an S vacancy with added NH near the interface of amorphous HfO2 on monolayer MoS2, 1.5 Å into the monolayer MoS2 from interface 1 by HISS (remark: one site in one model; the passivant doesn't stay bonded at the defect; includes a wider rearrangement of the stack; not checked against measurements) -> binding energy (positive if bound) relative to a free NH radical (charge +1 before and after) 6.88 eV, binding energy (positive if bound) relative to a free NH radical (charge 0 before and after) 6.49 eV, binding energy (positive if bound) relative to a free NH radical (Fermi level at the VBM of monolayer MoS2) 6.96 eV, binding energy (positive if bound) relative to a free NH radical (Fermi level at mid-gap of monolayer MoS2) 6.49 eV, binding energy (positive if bound) relative to a free NH radical (Fermi level at the CBM of monolayer MoS2) 5.29 eV
O vacancy complexed with NH near the a-Al2O3/β-Ga2O3(-201) heterointerface, 1.1 Å deep in a-Al2O3, measured from interface 1 by HSE06 hybrid DFT (remark: one site in one model; a lower structure may be missing; not checked against measurements) -> binding energy (positive if bound) relative to a free NH radical (Fermi level at mid-gap of β-Ga2O3) 4.16 eV
O vacancy with added NH near the interface of SiO2 on Si(001) (model 2), 1.4 Å deep in a-SiO2, measured from interface 1 by r2SCAN meta-GGA (remark: one site in one model; not checked against measurements) -> binding energy (positive if bound) relative to a free NH radical (charge 0 before and after) 5.83 eV, binding energy (positive if bound) relative to a free NH radical (Fermi level at the VBM of Si) 5.83 eV, binding energy (positive if bound) relative to a free NH radical (Fermi level at mid-gap of Si) 5.83 eV, binding energy (positive if bound) relative to a free NH radical (Fermi level at the CBM of Si) 5.83 eV
O-vacancy defect with NH added, near the a-HfO2/a-InGaZn4O7 heterointerface, 0.2 Å deep in a-HfO2, measured from interface 1 by HISS (remark: one site in one model; the defect moves or rebonds away from this site; a lower structure may be missing; the passivant doesn't stay bonded at the defect; a nearby site is lower; a lower state of another sort isn't counted; includes a wider rearrangement of the stack; an unsure charge correction; not checked against measurements) -> binding energy (positive if bound) relative to a free NH radical (Fermi level at the VBM of amorphous InGaZn4O7) 8.35 eV, binding energy (positive if bound) relative to a free NH radical (Fermi level at mid-gap of amorphous InGaZn4O7) 2.21 eV
V_O with NH added near the interface of m-HfO2(001) on a-SiO2, distance to interface 1 = 0.7 Å, in m-HfO2 by HSE06 hybrid DFT (remark: one site in one model; the passivant doesn't stay bonded at the defect; includes a wider rearrangement of the stack; not checked against measurements) -> binding energy (positive if bound) relative to a free NH radical (Fermi level at the VBM of monoclinic HfO2) 5.56 eV